Compound	Case	Method	Result
homogeneous gas-phase protolytic reaction between TiI4 and HCOOH producing Ti(HCOO)I3 and HI	-	ωB97X-D3(BJ)	Ti-O distance (new bond in the first product) 2.02 Å; Ti-O Mayer bond order (new bond in the first product) 1.20; Hirshfeld charge on the Ti in the first product 0.30 e; H-I distance (new bond in the second product) 1.61 Å; H-I Mayer bond order (new bond in the second product) 0.99
transition state in the aqueous cleavage of the Ti-O bond of Ti(OH)3-OSi(OH)3 (a cluster model of a silicate of Ti) by acid hydrolysis with H3O⁺	3 further explicit waters, etchant at 1 mol/L, hydrolysis; at this point: Ti-O breaks	B3LYP-D4/C-PCM	Ti-O distance (bond to the leaving group) 3.144 Å; magnitude of the imaginary frequency 58 cm-1